Simulation summary

[HSE] rhombohedral RaSrI₄ (R3̄m): theoretical direct band gap = 4.31 eV, theoretical band gap including spin-orbit coupling = 4.25 eV, theoretical smallest direct gap including spin–orbit coupling (SOC) = 4.25 eV
[r²SCAN] orthorhombic BaMg₅Zn₂ (Immm): Ba 5p orbital occupancy per atom = 6.0, normalized first moment of the occupied Ba 5p projected density of states about EF = -13.75 eV, Zn 3d orbital occupancy per atom = 10, normalized first moment of the occupied Zn 3d projected density of states about EF = -7.32 eV
[r2SCAN with spin–orbit coupling] triclinic C₁₄H₁₆FN₅O₃ (P1̄): spin splitting of the valence band = 0.00 meV, coefficient α of the SOC-induced valence-band spin splitting = 0.00 eV Å, spin splitting of the conduction band = 0.00 meV, spin-splitting coefficient α for conduction electrons = 0.00 eV Å
[r2SCAN+rVV10] monoclinic SrPdPtBi₂ (P2₁/m): interband ε2 at 3 eV = 9.8, interband ε2 at 5 eV = 7.0
[r2SCAN with spin–orbit coupling] monoclinic Na₂Si₃P₃ (C2/m): spin splitting of the valence band = 0.00 meV, coefficient α of the SOC-induced valence-band spin splitting = 0.00 eV Å, spin splitting of the conduction band = 0.00 meV, spin-splitting coefficient α for conduction electrons = 0.00 eV Å
[r²SCAN] tetragonal Mo₄Ga₂₀Te (I4/m): average atomic basin volume of molybdenum from Bader analysis = 16.4 Å^3, average atomic basin volume of gallium from Bader analysis = 17.3 Å^3, average atomic basin volume of tellurium from Bader analysis = 31.9 Å^3
[r2SCAN+rVV10] monoclinic PdPuI₆ (C2/m): electron effective mass parallel to the layers = 3.2 m0, DOS effective mass md* of the conduction band = 6.5 m0, effective density of states in the conduction band at 300 K = 4.1e+20 cm^-3, energy separation to the next conduction band of the same spin = 0.14 eV, mh* = 1.6 m0, in-plane mh* = 1.1 m0
[r²SCAN] orthorhombic Cu₃Au₂Zn₃ (Pmmm): mean net atomic charge of Cu from Bader analysis = 0.10 e, mean net atomic charge of Au from Bader analysis = -0.75 e, mean net atomic charge of Zn from Bader analysis = 0.40 e